At the r²SCAN level, NaSrP (space group R-3m) shows a calculated E_gap of 1.36 eV. At the GGA-PBEsol level, Zr2HfBa3O9 (space group P-3m1) (shear strain of +2.25% between the [0001] and [11-20] directions) shows a strain energy Es of 2.562 meV atom⁻¹ and a shearing stress of 2.512 GPa.